Simulation summary

Ni_Zn in zinc-blende ZnSe (#216) (with 6.25% nickel) was studied in r²SCAN+rVV10, where its net spin magnetisation per cell equals 2 Bohr magnetons and its highest spin moment of any atom equals 1.303 Bohr magnetons.
Within DFT-HSE06, Tl_In in MnIn2TeO8 (#65) (with 12.5% thallium) is found to have a theoretical largest energy gap near the Fermi level of 2.105 eV, a theoretical HOMO-LUMO gap of 2.105 eV, a net spin magnetisation per cell of 12 Bohr magnetons and a highest spin moment of any atom of 2.784 Bohr magnetons.
Within PBEsol+SOC, Co3FeMg2 (#166) is found to have a DOS near EF (about ±0.4 eV) of 1.085 states/eV per atom, a highest spin moment of any atom of 2.385 Bohr magnetons and a magnitude of the largest atomic orbital magnetic moment of 0.082 Bohr magnetons.
Within r²SCAN-L, C_P (site 1 of 2) in PtMgP (#26) (site fraction 1/8) is found to have a DOS near EF (about ±0.4 eV) of 0.222 states/eV per atom.
A freestanding sheet of SnCu2Br6 (#148) (4-layer) was studied in r²SCAN+D3(BJ), where its IP equals 5.97 eV.
Within DFT-HSE06, AlCo3Nb2 (#194) (remark: doubtful: it includes the strain energy of another functional's geometry) is found to have a heat of formation of 0.08 eV atom⁻¹.
Within DFT-HSE06, NbMnZn2O6 (#1) is found to have a theoretical VBM–CBM gap of 2.61 eV.
Al6Ni3Pt (#156) was studied in DFT-PBEsol, where its DOS near EF (about ±0.2 eV) equals 0.238 states/eV per atom, its Voigt–Reuss–Hill shear modulus equals 84.68 GPa, its E_Hill equals 213.0 GPa, its C11 equals 245.9 GPa, its C12 equals 96.15 GPa and its C13 equals 84.37 GPa.
Within PET-MAD-S 1.6 (machine-learned potential), Zn3Cd2S3Se2 (#160) is found to have a bulk modulus B of 61 GPa.
Neutral V_I (next to 3 K and 3 Rb) in K2RbI3 (#164) (24-site supercell, all Δμ = 0 relative to the elemental phases) was studied in DFT-HSE06 (remark: doubtful: it includes the strain energy of another functional's geometry), where its defect formation enthalpy ΔHf equals 3.80 eV.
CuRh3 (#139) was studied in optB88-vdW, where its DOS near EF (about ±0.2 eV) equals 1.492 states/eV per atom.
Within DFT-HSE06, the (110) Ag4Au surface (#139) (8.1 Å thick layer) is found to have a theoretical VBM–CBM gap of 0.00 eV.
B4Te3SeS4 (#1) was studied in HSE06+D3, where its mean nearest-neighbor distance dNN(Te) equals 2.131 angstrom.
The (11-20) surface of YCuP (P-6m2) (5.8 Å film) was studied in r²SCAN+SOC, where its DOS near EF (about ±0.2 eV) equals 0.430 states/eV per atom.
Within DFT-HSE06, a neutral S-on-Te antisite (next to 4 Cd) in PbCd5S3Te3 (Cm) (36-atom cell, from the pure elements) is found to have a defect formation enthalpy ΔHf of -0.09 eV.
Within DFT-HSE06, the (110) Rb2TeSe2 surface (#36) (19.0 Å thick layer) is found to have a specific surface energy of 0.15 J/m².
Within r²SCAN-L, Nb_Zr in Zr3O (#182) (site fraction 1/18) is found to have a DOS near EF (about ±0.4 eV) of 0.676 states/eV per atom.
Zr3RuAl3Ge2 (P31m) was studied in LDA (VWN), where its DOS near EF (about ±0.4 eV) equals 0.554 states/eV per atom.
Within DFT-PBEsol, Ni2FeMn3 (#123) is found to have a bulk modulus B of 183 GPa.
Within DFT-HSE06, ordered MgIn4.5Ga0.5 (#123) is found to have a DOS near EF (about ±0.4 eV) of 0.376 states/eV per atom.
I_Se in V2Se (#129) (site fraction 1/8) was studied in HSE06+D3(BJ) (remark: doubtful: it includes the strain energy of another functional's geometry), where its substitution energy equals 1.70 eV.
Within DFT-HSE06, In4MgCa3 (#123) is found to have a DOS near EF (about ±0.2 eV) of 0.306 states/eV per atom.
TiRu4Si2Ge (Pmmm) was studied in mBEEF, where its mixing energy relative to TiRu4Si3 and TiRu4Ge3 in the Pmmm structure equals 15.34 meV per atom.
Within MS0, Rh8Ru (#139) (remark: doubtful: it includes the strain energy of another functional's geometry) is found to have a heat of formation of 0.00 eV atom⁻¹.
La3AuS6 (P-1) was studied in DFT-r2SCAN, where its me* equals 1.27 m_0.
Li_Sn (next to 3 S and 3 Te) in Sn2Pb4S3Te3 (#156) (site fraction 1/6) was studied in DFT-HSE06 (remark: doubtful), where its net spin magnetisation per cell equals 0.500 Bohr magnetons and its highest spin moment of any atom equals 0.030 Bohr magnetons.
Within r²SCAN+rVV10, neutral V_Hf in Pd4HfMg3 (#123) (32-site supercell, all Δμ = 0 relative to the elemental phases) (remark: doubtful: it includes the strain energy of another functional's geometry) is found to have a defect formation enthalpy ΔHf of 2.24 eV.
Within DFT-HSE06, a (100) film of Co2Ge (about 7 Å thick, with Ni for the outermost Co) is found to have a theoretical VBM–CBM gap of 0.00 eV.
the (101) MoSi2-type PdTi2 surface (5.9 Å thick layer) was studied in DFT-r2SCAN, where its average nearest-neighbor distance equals 2.678 angstrom, its film thickness measured between the outermost atomic centers equals 4.577 angstrom and its minimum distance between any two atoms equals 2.677 angstrom.
Ga3NiLa (#119) was studied in MACE-MPA-0 (machine-learned potential), where its atomic volume equals 18.9 A^3/atom.
the (100) ZnCa2NAs surface (#11) (12.7 Å thick layer) was studied in DFT-r2SCAN, where its average nearest-neighbor distance equals 2.230 angstrom, its film thickness measured between the outermost atomic centers equals 10.52 angstrom and its minimum distance between any two atoms equals 1.907 angstrom.
Al2Ni3Ta (#123) was studied in DFT-HSE06, where its theoretical VBM–CBM gap equals 0.00 eV.